Computed values

We ran ωB97M-V//ωB97X-D3(BJ) on the gas-phase silylation AlCl3 + SiH2Cl2 → Al(SiHCl2)Cl2 + HCl (remark: not checked against measurements) and found that its enthalpy barrier at 298 K with respect to the free reactants on the singlet potential energy surface is 174.0 kJ mol⁻¹.
When the reaction Rh(CH2CHCH2)(CO)2(g) + 3/2 N2H4(g) → Rh(s) + 3 HCN(g) + 2 CO(g) + 4 H2(g) is calculated with RPBE//rev-vdW-DF2 (remark: this method missed its lab check, putting depositions too far uphill), the ΔE_rxn (electronic) is 4.30 eV, the ΔG at 200 °C with each gas at 1 bar is -0.98 eV, the ΔG at 300 °C with each gas at 1 bar is -1.85 eV and the ΔG at 400 °C with each gas at 1 bar is -2.73 eV.
When InP (F-43m) with Si on 6.25% of the P sites (1.2×10²¹ cm⁻³) (periodic array of neutral dopants, at the undoped r2SCAN+rVV10 lattice, no spin-orbit coupling) is calculated with TASK on r2SCAN geometries (remark: the same calculation in HSE06 missed its lab check; the mass is rough, as the band is strongly mixed), the hole Drude effective mass is 0.504 m_e and the unscreened free-carrier plasma energy is 1.83 eV.
We ran r2SCAN+rVV10 on lanthanum-doped Hf0.5Zr0.5O2, monoclinic P21/c polymorph, 6.25% cation-site substitution, 1.56% of O sites vacant as compensation (lattice-matched to the polar phase's (001) plane under +3% biaxial strain, own minimum-energy orientation, cation disorder from a single Hf15Zr15La2O63 SQS) and found that its effective coordination number around La is 6.1, its mean bond distance of La to its bonded neighbours is 2.362 angstrom, its effective coordination number around Hf is 6.5, its mean bond distance of Hf to its bonded neighbours is 2.131 angstrom, its effective coordination number around Zr is 6.5 and its mean bond distance of Zr to its bonded neighbours is 2.143 angstrom.
When the gas-phase reaction Rh(MeCp)(cod) + NH3 → Rh(NH2)(cod) + MeCpH (cod: 1,5-cyclooctadiene) is calculated with PBE0-D3(BJ) (remark: not checked against measurements), the enthalpy of reaction at 298 K is 206.8 kJ mol⁻¹ and the ΔrS(298 K, 1 bar) is 49 J/(mol K).
When wurtzite-type GaN with zinc substituted on 8.33% and zirconium on 8.33% of the cation sites ((0001) film, 0% biaxial strain, one Ga40Zn4Zr4N48 SQS) is calculated with r2SCAN+rVV10 (remark: not checked against measurements), the κ⊥ (static, perpendicular to c, fixed strain) is 10.41 and the c-axis static dielectric constant, strain-clamped is 12.95.
When a Cl atom (bonded to 3 Mo of the surface; one of 2 alike) of reacted TaCl5 (split into Cl3Ta (on Mo) and 2 × Cl (on Mo)) on pristine Mo(110) (θ = 0.89 nm⁻²) is calculated with r2SCAN+rVV10 (remark: other products may be lower), the distance from Cl to the nearest surface Mo atom is 2.52 angstrom, the d_max(Cl–Mo_surf) is 2.55 angstrom and the height above the topmost non-hydrogen atom of the adsorbate-free surface is 1.9 angstrom.
When interstitial W inside the layer in free-standing monolayer 2H-WTe2 is calculated with rev-vdW-DF2 (remark: such values missed their lab check), the (2−/−) double acceptor level above the valence band is 1.79 eV, the (2−/−) double acceptor level below the conduction band is -0.69 eV and the (-1/-2) charge transition level relative to the vacuum level is -3.11 eV.